First-principles data

crystal, symmetry, case, theory, remark, result
zircon (ZrSiO4), -, N replacing O, HSE06 hybrid DFT, N_O(+5) can rearrange into a lower defect; N_O(+5) may not be converged; the host may rearrange around N_O(+5); shallow levels aren't counted, maximum stable charge 5 e
wurtzite ZnO, P63mc, Na on Zn's site next to a vacancy of O, HSE06 hybrid DFT, shallow levels aren't counted, maximum stable charge 1 e; minimum stable defect charge q -1 e
α-quartz SiO2, No. 154, As replacing Si adjacent to an O monovacancy, HSE06 hybrid DFT, the host may rearrange around As_Si–v_O(+2); As_Si–v_O(+2) may not be converged; shallow levels aren't counted, maximum stable charge 2 e
wurtzite AlN, P63mc, B on Al's site next to Si on Al's site, HSE06 hybrid DFT, shallow levels aren't counted, maximum stable charge 2 e; minimum stable defect charge q -1 e
monoclinic ZrO2, No. 14, Mg replacing Zr adjacent to N replacing O, HSE06 hybrid DFT, Mg_Zr–N_O(+5) has rearranged away from the named sites; Mg_Zr–N_O(+5) may not be converged; shallow levels aren't counted, maximum stable charge 5 e
InGaZnO4, P2/m, "N on O's site next to N on O's site, an ordered alloy", HSE06 hybrid DFT, N_O–N_O(+4) can rearrange into a lower defect; N_O–N_O(+4) may not be converged; shallow levels aren't counted, maximum stable charge 4 e
ZnSe, -, Zn monovacancy adjacent to a Zn monovacancy, HSE06 hybrid DFT, v_Zn–v_Zn(0) can rearrange into a lower defect; the host may rearrange around v_Zn–v_Zn(0); v_Zn–v_Zn can rearrange into a lower defect; shallow levels aren't counted, maximum stable charge 0 e
corundum (Al2O3), -, C replacing Al adjacent to Cl replacing O, HSE06 hybrid DFT, a lower state of C_Al–Cl_O(+3) may be missing; C_Al–Cl_O can rearrange into a lower defect; shallow levels aren't counted, maximum stable charge 3 e
rutile GeO2, P42/mnm, vacancy of Ge next to interstitial H, HSE06 hybrid DFT, the host may rearrange around v_Ge–H_i(+1); v_Ge–H_i can rearrange into a lower defect; shallow levels aren't counted, maximum stable charge 1 e
HfZrO4, No. 7, "H interstitial, ordered alloy", HSE06 hybrid DFT, shallow levels aren't counted, maximum stable charge 1 e; minimum stable defect charge q -1 e
wurtzite GaN, P63mc, Cd on Ga's site next to Li on Ga's site, HSE06 hybrid DFT, the host may rearrange around Cd_Ga–Li_Ga(+1); shallow levels aren't counted, maximum stable charge 1 e
cuprite (Cu2O), -, Cl replacing O adjacent to Cl replacing O, HSE06 hybrid DFT, shallow levels aren't counted, maximum stable charge 2 e; minimum stable defect charge q -2 e
BN, F-43m, Be on B's site next to a vacancy of B, HSE06 hybrid DFT, Be_B–v_B can rearrange into a lower defect; shallow levels aren't counted, maximum stable charge 0 e
m-HfO2, -, Lu replacing Hf adjacent to Y replacing Hf, HSE06 hybrid DFT, the host may rearrange around Lu_Hf–Y_Hf(+2); shallow levels aren't counted, maximum stable charge 2 e
monoclinic Ga2O3, -, Li replacing Ga adjacent to S replacing O, HSE06 hybrid DFT, Li_Ga–S_O(+6) may not be converged; shallow levels aren't counted, maximum stable charge 6 e
GaAs, -, As-on-Ga antisite adjacent to a Ga-on-As antisite, HSE06 hybrid DFT, shallow levels aren't counted, maximum stable charge 1 e; minimum stable defect charge q -2 e